{"compound": "Y2FeNiGe4", "space_group": "Amm2", "method": "hybrid DFT (HSE06)", "enthalpy of formation [eV per atom]": -0.48}
{"compound": "Sc4AgNi2Mg", "space_group": "R-3m", "method": "DFT (r2SCAN)", "enthalpy of formation [eV per atom]": -0.24}
{"compound": "ScTaN2O", "space_group": "Fmmm", "method": "mBEEF", "remark": "doubtful: it includes the strain energy of another functional's geometry", "enthalpy of formation [eV per atom]": -1.80}
{"compound": "InSnCu2", "space_group": "P-3m1", "system": "P-3m1 ordering, 75% unlike pairs", "method": "DFT (LDA)", "enthalpy of formation [eV per atom]": -0.03}
{"compound": "La2Ni2SnSiAs2", "space_group": "P4mm", "method": "WC", "enthalpy of formation [eV per atom]": -0.80}
{"compound": "SrLi2Au2Al2", "space_group": "R-3m", "method": "DFT (PBEsol)", "enthalpy of formation [eV per atom]": -0.44}
{"compound": "Ti2ZnRh5", "space_group": "I4/mmm", "method": "DFT (r2SCAN)", "enthalpy of formation [eV per atom]": -0.70}
{"compound": "TiCrMn2Rh12", "space_group": "I4/mmm", "method": "DFT (PBEsol)", "enthalpy of formation [eV per atom]": -0.24}
{"compound": "corundum-type Mg4Ta2O9", "space_group": "P-3c1", "system": "P-3c1 ordering, 67% unlike pairs", "method": "DFT (PBEsol)", "enthalpy of formation [eV per atom]": -2.87}
{"compound": "FeCo2NiPd", "space_group": "P-1", "system": "P-1 order with 80% unlike pairs", "method": "PET-OMat-S (machine-learned potential)", "enthalpy of formation [eV per atom]": 0.02}
{"compound": "Ga3AuO6", "space_group": "P-1", "method": "DFT (r2SCAN)", "remark": "doubtful: it includes the strain energy of another functional's geometry", "enthalpy of formation [eV per atom]": -1.56}
{"compound": "Mg4Sn3GeN8", "space_group": "P1", "method": "PET-MAD-S 1.6 (machine-learned potential)", "enthalpy of formation [eV per atom]": -0.58}
{"compound": "InAl5P2Bi4", "space_group": "Cm", "method": "DFT (r2SCAN)", "enthalpy of formation [eV per atom]": -0.13}
{"compound": "Pt4Cu3Ag2", "space_group": "Imm2", "method": "DFT (r2SCAN)", "remark": "doubtful: it includes the strain energy of another functional's geometry", "enthalpy of formation [eV per atom]": -0.02}
{"compound": "Al4NPAs2", "space_group": "P3m1", "method": "vdW-DF-C09", "remark": "doubtful: it includes the strain energy of another functional's geometry", "enthalpy of formation [eV per atom]": -0.54}
{"compound": "CrS2", "space_group": "Pa-3", "method": "rev-vdW-DF2", "enthalpy of formation [eV per atom]": -0.67}
{"compound": "Mo2Ni7", "space_group": "C2/m", "method": "SevenNet-l3i5 (machine-learned potential)", "enthalpy of formation [eV per atom]": -0.05}
{"compound": "Ti2NbGa2", "space_group": "P4/mbm", "method": "SCAN+rVV10", "remark": "doubtful: it includes the strain energy of another functional's geometry", "enthalpy of formation [eV per atom]": -0.49}
{"compound": "Pt2CuAl", "space_group": "Pmmm", "method": "DFT (PBEsol)", "enthalpy of formation [eV per atom]": -0.69}
{"compound": "Ta4O5", "space_group": "I4/m", "method": "RPA@r²SCAN", "enthalpy of formation [eV per atom]": -1.85}
{"compound": "Ga7AlS8", "space_group": "P3m1", "method": "PET-OMAD-S (machine-learned potential)", "remark": "doubtful: it includes the strain energy of another functional's geometry", "enthalpy of formation [eV per atom]": -0.69}
{"compound": "In2Ga2P3As", "space_group": "R3m", "method": "vdW-DF-C09", "enthalpy of formation [eV per atom]": -0.24}
{"compound": "Mg2PtGaO6", "space_group": "R3", "method": "DFT (r2SCAN)", "enthalpy of formation [eV per atom]": -1.89}
{"compound": "WNb", "space_group": "R-3m", "method": "AM05", "remark": "doubtful: it includes the strain energy of another functional's geometry", "enthalpy of formation [eV per atom]": 0.44}
{"compound": "MnCr2B4", "space_group": "Immm", "method": "RPA@PBEsol", "remark": "doubtful: it includes the strain energy of another functional's geometry", "enthalpy of formation [eV per atom]": -0.37}
{"compound": "Nb4SiC3 MAX phase", "method": "PET-OMAD-S (machine-learned potential)", "enthalpy of formation [eV per atom]": -0.64}
{"compound": "Cd3Mg3S2Te4", "space_group": "P3m1", "method": "PET-OMat-S (machine-learned potential)", "enthalpy of formation [eV per atom]": -0.74}
{"compound": "VPSe", "space_group": "Immm", "method": "DFT (r2SCAN)", "remark": "doubtful: it includes the strain energy of another functional's geometry", "enthalpy of formation [eV per atom]": -0.61}
{"compound": "LiZr3C2", "space_group": "P6_3/mmc", "method": "SOGGA", "enthalpy of formation [eV per atom]": -0.57}
{"compound": "Ti4FeZn", "space_group": "P4/mmm", "method": "DFT (LDA)", "remark": "doubtful: it includes the strain energy of another functional's geometry", "enthalpy of formation [eV per atom]": -0.26}
{"compound": "HfMo2Si2C5", "space_group": "P3m1", "method": "OFR2", "enthalpy of formation [eV per atom]": 0.03}
{"compound": "Sc4CoAu2Ga", "space_group": "R-3m", "method": "r²SCAN+rVV10", "enthalpy of formation [eV per atom]": -0.63}